Computed values

Task: estimate the r²SCAN result for cubic CsK2RhF6 (F-43m).
Answer: magnetic moment 0.0 μB per atom

Task: estimate the r²SCAN result for monoclinic LaBiSb4 (P21/m).
Answer: magnetic moment 0.0 μB per atom